α-cristobalite SiO2(101) with 4.9 single silanols per nm², C atom (in C5H13O2Si; bonded to 2 H and 2 C) of the adsorbed product of the step O-H* + Si(nPr)(OMe)3 → O-Si(nPr)(OMe)2* + MeOH, coverage 0.61 per nm² by PBEsol ΔSCF on r²SCAN+rVV10 geometries (remark: not checked against measurements; the product may have lower forms) → core-level C 1s binding-energy shift (relative to C bonded to 2 H and 2 C in gaseous Si(nPr)(OMe)3) -0.07 eV